DFT results

| Crystal | Symmetry | Method | PM-state E_gap (DMFT) [eV] | Largest DMFT instantaneous local moment m_inst along the spin quantisation axis [μ_B] | Maximum persistent local magnetic moment along one axis in the paramagnetic state (DMFT) [μ_B] |
|---|---|---|---|---|---|
| TiFeAl | P-3m1, #164 | r2SCAN+DMFT at 600 K with a fixed double counting, paramagnetic | 0.0 | 1.68 | 0.10 |